First-principles data

* Na₂Cd₂CTe (space group Pmm2): PET-OMat-S (machine-learned potential) ΔHf 0.21 eV/atom
* ordered In₀.₈Al₀.₂P₀.₄Sb₀.₆ (space group R3m): DFT (PBEsol) ΔHf -0.08 eV/atom
* manganese lead tin oxide Mn₂PbSn₂O₈ (space group C2): PBE+U ΔHf -1.49 eV/atom
* Ti-Au-Ag compound TiAuAg₂ (space group P4/mmm): PET-OMat-S (machine-learned potential) ΔHf 0.00 eV/atom
* ordered Ga₀.₂₅Al₀.₇₅N (space group Cm), Cm ordering, 46% unlike pairs: DFT (PBEsol) ΔHf -1.29 eV/atom
* zirconium niobium nitride Zr₂NbN₃ (space group P6̄m2): DFT (LDA) (remark: doubtful: it includes the strain energy of another functional's geometry) ΔHf -1.69 eV/atom
* ordered Zn₂Sn₀.₅Si₀.₅O₄ (space group F4̄3m): SevenNet-0+D3(BJ) (machine-learned potential) ΔHf -1.74 eV/atom
* Ca-Hg-Sn compound Ca₂Hg₃Sn (space group R3̄m): DFT (PBE) ΔHf -0.35 eV/atom
* niobium tungsten silicide NbW₃Si₈ (space group Cmmm): PET-OMAD-S (machine-learned potential) ΔHf -0.47 eV/atom
* ordered In₀.₅Ga₀.₅AlS₃ (space group R3): SevenNet-l3i5 (machine-learned potential) ΔHf -0.75 eV/atom
* YScFe4 (space group F-43m): DFT (PBEsol) ΔHf -0.17 eV/atom
* InB₂N₃ (space group Fmm2): rVV10 ΔHf -0.56 eV/atom
* Pb2TiNbO6 (space group P4/mmm): MACE-MPA-0 (machine-learned potential) ΔHf -2.26 eV/atom
* Mg₂HfGeO₆ (space group R3): DFT (PBE) ΔHf -2.57 eV/atom
* SbNbO₄ (space group Cmmm): DFT (PBEsol) ΔHf -2.00 eV/atom
* Li-Rh-In compound LiRhIn₂ (space group Fm3̄m): DFT (PBEsol) ΔHf -0.44 eV/atom
* Mg-Hf-Ag-Tl compound MgHfAgTl (space group F4̄3m): DFT (LDA) ΔHf -0.04 eV/atom
* NaLaPt10 (space group P6/mmm): PET-OMat-S (machine-learned potential) ΔHf -0.47 eV/atom
* yttrium vanadium oxide YVO₃ (space group Imma): DFT (PBEsol) ΔHf -3.00 eV/atom
* Nb-Mo-Rh compound NbMoRh₆ (space group P6̄m2): DFT (r2SCAN) ΔHf -0.42 eV/atom
* HfMoCN (space group P3m1): DFT (PBEsol) ΔHf -0.54 eV/atom
* Co-In-Zn compound Co₄InZn (space group P6̄m2): PET-OMat-S (machine-learned potential) ΔHf 0.26 eV/atom
* scandium gallium oxide Sc₃GaO₆ (space group R3): WC (remark: doubtful: it includes the strain energy of another functional's geometry) ΔHf -3.17 eV/atom
* Y2Sc4GaN7 (space group R3m): LAK (remark: doubtful: it includes the strain energy of another functional's geometry) ΔHf -1.70 eV/atom
* ordered Mg₀.₂₅Zn₀.₇₅S (space group Pm), Pm ordering, 33% unlike pairs: DFT (PBEsol) ΔHf -0.95 eV/atom
* ordered Zr₀.₅Ti₀.₅S₂ (space group P4/nbm), starting from the P4/nbm structure: revPBE (remark: doubtful: it includes the strain energy of another functional's geometry) ΔHf -1.08 eV/atom
* tantalum niobium phosphide TaNb₂P₃ (space group P3̄m1): MACE-MPA-0 (machine-learned potential) ΔHf -0.56 eV/atom
* ordered SnS₁.₅Se₀.₅ (space group P3m1): DFT (LDA) (remark: doubtful: it includes the strain energy of another functional's geometry) ΔHf -0.46 eV/atom
* tantalum vanadium selenide TaVSe₅ (space group Cmmm): DFT (PBE) ΔHf -0.19 eV/atom
* Ba2OFCl (space group Cmme): MS2 (remark: doubtful: it includes the strain energy of another functional's geometry) ΔHf -2.99 eV/atom
* GeC (germanium carbide) (space group R3̄m): DFT (PBE) (remark: doubtful: it includes the strain energy of another functional's geometry) ΔHf 0.50 eV/atom
* NbWS₃Te (space group P3m1): DFT (LDA) (remark: doubtful: it includes the strain energy of another functional's geometry) ΔHf -0.87 eV/atom